Simulation summary

We ran DFT-PBEsol on a (100)-oriented surface of zircon-type YbVO4 (10.5-Å-thick slab) and found that its specific surface energy is 0.60 J m⁻². We ran MACE-MPA-0 (machine-learned potential) on a neutral chromium vacancy in NbWCr2 [P4/mmm] (vs. pure elements, 32 atoms/cell) and found that its ΔEf is 2.39 eV. We ran DFT-PBEsol on iron on the manganese site in Mn3Co8Si5 [Pm-3m] (1 of 6 replaced) and found that its substitution energy E_sub is 0.36 eV. We ran HISS on BaNbAs [P4/nmm] and found that its density of states within about 0.4 eV of the Fermi energy is 0.328 states/eV per atom. We ran DFT-r2SCAN on the (100) surface of Fe4Co3 [I4/mmm] (7.0 Å film) and found that its magnetic moment is 2.49 Bohr magnetons per atom. We ran OFR2 on lanthanum on the calcium site in Ca2NbNi3As4 [C222] (1 of 6 replaced) (remark: doubtful: it includes the strain energy of another functional's geometry) and found that its substitution energy E_sub is -0.81 eV. When AlGaBi2S4 [C2/m] is calculated with MACE-MPA-0 (machine-learned potential), the heat of formation is -0.59 eV atom⁻¹. We ran DFT-r2SCAN on neutral titanium on the iron site (site 3 of 4) in Ti3Fe8Pt [P3m1] (36-atom supercell) (remark: doubtful) and found that its average nearest-neighbor outward relaxation at the defect site is 0.030 Å and its maximum atomic displacement in the host lattice is 0.071 Å. We ran BEEF-vdW on a (100)-oriented surface of BaMgAu2Ga [I-4m2] (4.4-Å-thick slab) and found that its work function φ is 2.92 eV. We ran DFT-PBEsol on WNiP [P-62m] and found that its heat of formation is -0.46 eV atom⁻¹. When Sc3RuPt2 [P-3m1] is calculated with DFT-PBEsol, the lowest optical-branch frequency at the BZ center (negative for an imaginary mode) is 83.96 cm-1. When a (100)-oriented surface of Sc5HfN4 [C2/m] (6.7-Å-thick slab) is calculated with MACE-MPA-0 (machine-learned potential), the specific surface energy is 1.07 J m⁻². When V6Pb2O [P-3m1] is calculated with SCAN, the density of states within about 0.4 eV of the Fermi energy is 0.660 states/eV per atom. When Sc2Rh3Ga [P-3m1] is calculated with vdW-DF2, the density of states within about 0.4 eV of the Fermi energy is 0.337 states/eV per atom. When a (100)-oriented surface of YMnSiN [P4/nmm] (3.6-Å-thick slab) is calculated with DFT-HSE06, the calculated electronic band gap is 0.00 eV. We ran PBEsol+SOC on a (11-20)-oriented surface of PdCo2NiGe2 [P3m1] (4.0-Å-thick slab) and found that its density of states within about 0.2 eV of the Fermi energy is 0.999 states/eV per atom, its largest on-site spin moment is 1.560 Bohr magnetons and its largest single-atom μ_orb (magnitude) is 0.083 Bohr magnetons. When Cs2MgBr4 [I4/mmm] is calculated with DFT-HSE06, the conduction-band effective mass is 0.37 m0. When a neutral Ce vacancy in CeCo3B2 [P6/mmm] (36-atom cell, from the pure elements) is calculated with DFT-PBEsol, the ΔEf is 3.53 eV. When a neutral W-on-Ga antisite in W2GaSi3 [P4mm] (24-atom cell) is calculated with DFT-r2SCAN, the average nearest-neighbor outward relaxation at the defect site is 0.009 Å and the maximum atomic displacement in the host lattice is 0.066 Å. When neutral magnesium on the iridium site in MgTaIr2 [P4/mmm] (32-atom supercell) is calculated with v2-sregTM, the density of states within about 0.4 eV of the Fermi energy is 0.574 states/eV per atom. We ran DFT-HSE06 on lutetium on the strontium site in Sr2MgTeO6 [C2/m] (1 of 6 replaced) (remark: doubtful: it includes the strain energy of another functional's geometry) and found that its substitution energy E_sub is 0.95 eV. When SnGe5 [Cm] is calculated with DFT-HSE06, the calculated widest DOS gap near the Fermi level EF is 0.272 eV and the calculated energy of the lowest unoccupied state relative to the highest occupied state is 0.272 eV. We ran SOGGA on a (010)-oriented surface of pseudobrookite Sc2TiO5 (10.2-Å-thick slab) and found that its conduction band minimum below the vacuum level is 3.57 eV. We ran r2SCAN+SOC on a (10-11)-oriented surface of RuNi2Cu2 [R-3m] (4.4-Å-thick slab) and found that its work function φ is 4.66 eV.